{"compound": "Mg13TlPb5", "space_group": "P4/mmm", "method": "r²SCAN", "density ρ [g/cm³]": 5.27, "formation energy ΔEcp relative to the most competing phases [meV per atom]": 27, "cohesive energy of the solid [eV per atom]": 2.14, "electronic density of states at the Fermi level N(EF) [per eV per atom]": 0.11}
{"compound": "Li3La3Bi4", "space_group": "I-43d, No. 220", "method": "GGA-PBE", "density ρ [g/cm³]": 7.83, "formation energy ΔEcp relative to the most competing phases [meV per atom]": 130, "cohesive energy of the solid [eV per atom]": 3.51}
{"compound": "AuGaCl4", "space_group": "P-42c, No. 112", "method": "r²SCAN", "density ρ [g/cm³]": 3.92, "formation energy ΔEcp relative to the most competing phases [meV per atom]": 89, "cohesive energy of the solid [eV per atom]": 2.80}
{"compound": "CaCo2B2", "space_group": "Fddd", "method": "GGA-PBE", "density ρ [g/cm³]": 4.90, "formation energy ΔEcp relative to the most competing phases [meV per atom]": -8, "cohesive energy of the solid [eV per atom]": 5.25, "electronic density of states at the Fermi level N(EF) [per eV per atom]": 0.23}